DFT results

* chalcopyrite ZnSiAs2 in I-42d, Sn substituting for Si, 1 in 8: DFT-r2SCAN median ħω of optical transitions 4.188 eV
* Bi2SnO5 in Cmc21: evGW@r2SCAN median ħω of optical transitions 8.238 eV
* ordered NaSbSe1.5S0.5 in Pm: DFT-HSE06 median ħω of optical transitions 4.118 eV, ΔE_mix vs. R-3m NaSbSe2 and R-3m NaSbS2 2.362 meV per atom
* Cu2HfS3 in P21/m: DFT-HSE06 median ħω of optical transitions 5.168 eV
* ordered ZnAl0.75In0.25NO in P1: DFT-HSE06 median ħω of optical transitions 9.752 eV
* Al3GeNbO14SiSr3 in P3: DFT-HSE06 median ħω of optical transitions 12.00 eV
* BaN2Si in I-42d: DFT-HSE06 median ħω of optical transitions 8.706 eV
* Ca4FH7 in P-43m: DFT-HSE06 median ħω of optical transitions 8.280 eV, ΔE_mix vs. Fm-3m CaF2 and Fm-3m CaH2 0.749 meV per atom
* ordered Al0.5Ga3.5C3 in Pm: r2SCAN0 median ħω of optical transitions 6.873 eV
* CdMg2Zn2O5 in C2: DFT-HSE06 median ħω of optical transitions 9.942 eV
* CuLi5O4 in C2/m: N12-SX median ħω of optical transitions 6.286 eV
* KNaCdPbS4 in C2: DFT-PBEsol (remark: doubtful: it relaxed to a cell whose proportions differ from the given one's by over 8%) median ħω of optical transitions 4.793 eV
* NaS2Sb in C2/m: DFT-PBEsol median ħω of optical transitions 3.597 eV
* Cr2In3O12Sc in Amm2: DFT-r2SCAN median ħω of optical transitions 5.537 eV, ΔE_mix vs. I-42m In2CrO6 and I-42m Sc2CrO6 7.798 meV per atom
* GeO4Zn2 in I-42d: DFT-r2SCAN median ħω of optical transitions 10.18 eV
* AsCuGa2S2 in I-4m2: DFT-r2SCAN median ħω of optical transitions 4.710 eV
* ordered Mo0.25W0.75SSe in Pm: rev-vdW-DF2 median ħω of optical transitions 4.003 eV, ΔE_mix vs. Pnnm WSSe and Pnnm MoSSe -0.994 meV per atom
* CaMgO16P4Sn2 in C2/m: DFT-r2SCAN median ħω of optical transitions 12.46 eV, ΔE_mix vs. C2/m CaSnP2O8 and C2/m MgSnP2O8 22.02 meV per atom
* ordered BaSi0.5Ge0.5N2 in I-4: DFT-HSE06 median ħω of optical transitions 8.445 eV, ΔE_mix vs. I-42d BaSiN2 and I-42d BaGeN2 10.32 meV per atom
* Ag3FS2SeTe in Cm: DFT-PBEsol median ħω of optical transitions 3.397 eV, hole effective mass (harmonic mean over directions) 0.741 m₀
* ordered MgSb0.5As1.5 in Cmc21: DFT-r2SCAN median ħω of optical transitions 3.546 eV
* ordered K0.75Na0.25HS in P1: GW (G0W0@HSE06) median ħω of optical transitions 11.06 eV
* CdLi4N2 in C2/m: DFT-r2SCAN median ħω of optical transitions 3.974 eV
* AsF6Ge6NO8 in R3: HSEsol median ħω of optical transitions 8.263 eV
* SSe3SnZn2 in Cm: HSEsol median ħω of optical transitions 6.006 eV
* ordered ThTlAuSe2.5S0.5 in Amm2: PBE0 median ħω of optical transitions 5.683 eV
* GeHgO3 in R-3c: M08-HX median ħω of optical transitions 14.38 eV
* CsHg2Se3TeTl in P1: DFT-r2SCAN median ħω of optical transitions 4.198 eV, ΔE_mix vs. I222 CsHg2TlTe4 and I222 CsHg2TlSe4 5.036 meV per atom
* Sc2InF7 in Cmmm: DFT-r2SCAN median ħω of optical transitions 8.803 eV
* SnZnSe2 in Pmn21: r2SCAN+rVV10 (remark: doubtful: so small a gap may close between the k-points) median ħω of optical transitions 2.751 eV
* AgBr4Cs2Li in P4mm: N12 median ħω of optical transitions 8.020 eV
* La2W3O12 in C2/c: BEEF-vdW median ħω of optical transitions 7.800 eV